DFT results

crystal, space group, case, functional, remark, result
amorphous SiO2 with 4.1 OH per nm², -, "band of the Hf-Cl stretch of Cl bonded to Hf (one mode per cell) at the reacting site before the step O-H* + (O)2HfCl2* → (O)3HfCl* + HCl (earlier: HfCl4 binds at O-H and loses Cl as HCl, then the grafted group loses Cl as HCl to another O-H), 1.5 nm² cell", rev-vdW-DF2, "not checked against measurements; one small patch, and a learned potential made the glass; less sure, as it couples to atoms that were held", I_IR per cell (E ⊥ surface) 44 km/mol
gaseous RhF2(NH2), -, name: amidodifluororhodium, ωB97M-V//ωB97X-D3(BJ), not checked against measurements; a ground state's spin is unsure, IE_v 10.13 eV; adiabatic ionization energy 9.81 eV; vertical EA 2.26 eV; adiabatic electron affinity E_ea 2.71 eV
polar o-Hf0.5Zr0.5O2 co-doped on the cation sublattice with Lu (3.12%) and Ta (3.12%), -, "stress-free, single Hf15Zr15LuTaO64 special quasirandom structure, lowest-barrier path found without constraints for polarization reversal in 32 formula units", DFT (LDA), not checked against measurements, ferroelectric switching barrier 46.6 meV per formula unit
bare Mo(110), -, "ordered monolayer of the thiol C2H6S (R-SH → RS* + ½ H2, R = ethyl)", optB88-vdW on rev-vdW-DF2 geometries, this kind of calculation missed its lab check, "surface coverage that minimizes the energy per molecule (out of 3.58, 4.09 and 4.77) 3.58 molecules/nm²"
oxygen vacancy (V_O) close to the interface between amorphous Al2O3 and amorphous InGaZn4O7, -, "0.2 Å into the amorphous Al2O3 from interface 1, total charge +1, reaction: H in the O vacancy → the vacancy + H on a nearby anion", DFT (r2SCAN), one path at one site in one model; may include a change elsewhere in the stack; only H's modes are counted; not checked against measurements, "ΔZPE of the forward barrier for H -0.056 eV; change in forward barrier height due to zero-point energy, deuterated -0.040 eV; zero-point shift of the backward barrier, protium -0.183 eV; zero-point shift of the backward barrier, ²H -0.129 eV; ΔE_ZPE (reaction, H) 0.127 eV; ΔZPE of reaction for D 0.090 eV"
monoclinic HfO2, P21/c, "vacancy of O, on the O site with 4 Hf neighbours at a mean 2.20 Å, net spin 0 μB at charge 0 and 1 μB at charge -1", HISS, such values missed their lab check, "ΔE_rel at q = 0, initial geometry q = -1 0.86 eV; Huang–Rhys factor in charge state 0, starting from the geometry of charge state -1 23; ħΩ (charge 0, 0/-1 configuration coordinate) 29 meV; ΔE_rel at q = -1, initial geometry q = 0 0.77 eV; Huang–Rhys factor in charge state -1, starting from the geometry of charge state 0 20; ħΩ (charge -1, 0/-1 configuration coordinate) 29 meV"
GaAs (F-43m) at a substitutional Ge doping level of 6.9×10²⁰ cm⁻³ (Ga-site dopant fraction x = 3.12%), -, "neutral dopants in a periodic supercell, undoped r2SCAN lattice parameters, without SOC", DFT (r2SCAN), the same calculation in HSE06 missed its lab check, "calculated ΔE_g (undoped host, same electron density, jellium background) -0.004 eV"
vacant S site near the interface between a monolayer of MoS2 and its h-BN overlayer, -, "1.5 Å into the monolayer MoS2 from interface 1, total charge +1, reaction: H in the S vacancy → the vacancy + H on a nearby anion", r2SCAN+rVV10 + harmonic transition-state theory, one path at one site in one model; may include a change elsewhere in the stack; only H's modes are counted; no tunnelling; not checked against measurements, KIE (k_H/k_D) of the forward reaction at 125 °C 1.0; KIE (k_H/k_D) of the forward reaction at 400 °C 1.2; hydrogen-to-deuterium isotope effect on the backward reaction rate at 125 °C 2.9; hydrogen-to-deuterium isotope effect on the backward reaction rate at 400 °C 1.9
ZnGaInO4, No. 10, "Se_O center, cation-ordered structure, O site coordinated by 1 Ga + 3 In, average distance 2.15 Å, total magnetic moment 1 μB for q = +1 and 0 μB for q = 0, metastable configuration for q = +1", HISS, one charge is never the lowest (negative U), "generalized coordinate change ΔQ, charge states +1/0 3.00 amu^½ Å; peak atomic displacement for the +1/0 charge-state pair 0.23 Å"
dissociation of adsorbed CF3C(O)2CHC(O)CF2O into adsorbed CF2C(O)CHC(CF3)(O)O and O on Cu(111), -, -, rev-vdW-DF2, this method missed its lab check, forward activation barrier from the adsorbed reactant 1.57 eV
reaction W(N(CH3)2)2* + O* → W(CH3NCH2)(N(CH3)2)* + OH* on W(110), -, -, optB88-vdW//rev-vdW-DF2, this method puts whole depositions too far uphill, ΔE_r (each adsorbed species calculated separately) 0.71 eV
amorphous Al2O3 surface with an OH density of 7.2 nm⁻², -, "reaction [C6H5O]* + MoO2Cl2 → Cl* + [C6H5O]MoO2Cl at a full inhibitor layer of phenol (bound by phenol + OH* → C6H5O* + H2O; 3.6 per nm²), less one molecule per cell,, cell footprint 1.11 nm², gas pressure set to 10 Pa", transition-state theory on rev-vdW-DF2//r2SCAN+rVV10, "not checked against measurements; from a constrained structure, not a true saddle; one patch of a glass that a learned potential made; the slab has a lower form; the top may be a constrained point on the way into the layer; with estimated vibrations", "log₁₀ of the net reaction rate per surface site (s⁻¹) at 250 °C, side reactions ignored -1.8; log₁₀ of the net reaction rate per surface site (s⁻¹) at 400 °C, side reactions ignored -1.6; log₁₀ of the net reaction rate per surface site (s⁻¹) at 550 °C, side reactions ignored -1.5"
zinc-blende GaAs, F-43m, "vacancy of As, net spin 0 μB at charge +3 and 1 μB at charge +2", DD-r2SCAN, one charge is never the lowest (negative U); such values missed their lab check, vertical emission energy for radiative capture of an electron by the defect in charge state +3 0.83 eV; vertical absorption energy for exciting a valence band electron to the defect at charge +3 0.52 eV
2-atom Ti cluster adsorbed on Si(111) whose top Si atoms each carry one CH3, -, no chemical reaction with the support, HSE06+D3(BJ)//r2SCAN+rVV10, the same calculation in r2SCAN+rVV10 missed its lab check; may include a change of the surface itself; an atom lies within the surface; rests on an intact structure that is metastable against reacting with the surface; the flat form isn't level, energy of the heaped or upright form less the flat-lying form 1.44 eV
Si–C bond cleavage by aqueous F⁻ in the low-k organosilicate cluster model SiF3-CH3, -, "no further explicit waters, etchant at 1 mol/L, associative path", DLPNO-CCSD(T)/CBS//B3LYP-D4 plus ωB97M-V/SMD solvation, "this method missed its lab check; rough, as its top isn't a saddle; B3LYP-D4 and ωB97M-V disagree, so the saddle may be misplaced; with so few waters the separated reactants lie too high, so the etchant seems too reactive", "Gibbs free energy barrier at 25 °C (largest rise from the reactants or any preceding minimum) 234.6 kJ mol⁻¹; log₁₀(k_TST/s⁻¹) per bond (25 °C, [etchant] = 1 M) -28.3"
"aqueous conversion of [Cu(C5H5N)(H2O)2]⁺ (distorted T-shaped, singlet, ligand bound by 1 ring N) to [Cu(C5H5N)(H2O)3]⁺ (tetrahedral, singlet, ligand bound by 1 ring N)", -, "balanced by liquid water; ligand, in any protonation state: pyridine", r2SCAN-D4/SMD//B3LYP-D4 with no outer waters, not checked against measurements, ΔG° at 25 °C 3.0 kJ mol⁻¹